Formula & Space group & Functional & Result & measured \\
\hline
C$_8$H$_{15}$N$_5$O$_8$ & P$\bar{1}$, triclinic & r2SCAN+rVV10 & C 2p electron count per atom (filled states) 2.2; centroid of the occupied C 2p PDOS (E$_{VBM}$ = 0) -5.79 eV; H 1s electron count per atom (filled states) 0.5; centroid of the occupied H 1s PDOS (E$_{VBM}$ = 0) -6.78 eV; O 2p electron count per atom (filled states) 4.7; centroid of the occupied O 2p PDOS (E$_{VBM}$ = 0) -3.19 eV & - \\
CsCaAsS$_4$ & P2$_1$/m, monoclinic & r2SCAN+rVV10 & centroid of the occupied S 3p PDOS (E$_{VBM}$ = 0) -1.68 eV & - \\
YPO4 & Cmcm & r2SCAN shifted to the HSE06 gap & refractive index along the a axis at 589 nm 1.71; refractive index n$_b$ at 589 nm 1.78; index of refraction along c at a wavelength of 589 nm 1.73 & YPO4 (xenotime, I41/amd): refractive index 1.721 (at 589 nm, in the basal plane, natural mineral), refractive index 1.816 (at 589 nm, along c, natural mineral) \\
PrZn$_2$ & Imma, orthorhombic & r2SCAN & ε$_2$^inter(0.5 eV) 46; ε$_2$^inter(0.75 eV) 51; ε$_2$^inter(1 eV) 39; ε$_2$^inter(1.25 eV) 30; ε$_2$^inter(1.5 eV) 23; ε$_2$^inter(2 eV) 18 & - \\
K$_8$I$_3$Br$_4$Cl & R$\bar{3}$m, rhombohedral & r2SCAN+rVV10 & Cl 3p electron count per atom (filled states) 5.8; centroid of the occupied Cl 3p PDOS (E$_{VBM}$ = 0) -1.20 eV & - \\
Sc$_2$MnCuC & P4/mmm, tetragonal & r2SCAN & Sc 3d electron count per atom (filled states) 1.9; normalized first moment of the occupied Sc 3d projected density of states about E$_F$ -1.95 eV; Mn 3d electron count per atom (filled states) 5.6; normalized first moment of the occupied Mn 3d projected density of states about E$_F$ -2.71 eV; Cu 3d electron count per atom (filled states) 9.7; normalized first moment of the occupied Cu 3d projected density of states about E$_F$ -2.75 eV & - \\
LiTlSnBr$_4$ & P2$_1$/m, monoclinic & r2SCAN+rVV10 & EFG V$_{zz}$ (Sn) 8.11 ×10²¹ V/m²; Sn-site field-gradient asymmetry parameter 0.55 & - \\
Ti$_3$V & Cmcm, orthorhombic & r2SCAN & magnetic moment per atom 0.00 Bohr magnetons per atom & - \\